{"compound": "free-standing TiO2(100) thin film (rutile, P42/mnm, 6 cation layers)", "system": "2×2 cell, 1 × (O → 2 Cl) on each face, 54 Å² cell", "method": "r2SCAN+rVV10", "remark": "not checked against measurements", "mean bond length of Cl bound to 1 cation (at the surface) [Å]": 2.22, "mean Bader charge of Cl bound to 1 cation (at the surface) [e]": -0.53, "mean bond length of Cl bound to 2 cations (at the surface) [Å]": 2.42, "mean Bader charge of Cl bound to 2 cations (at the surface) [e]": -0.60, "mean bond length of O bound to 2 cations (at the surface) [Å]": 1.82, "mean Bader charge of O bound to 2 cations (at the surface) [e]": -1.03}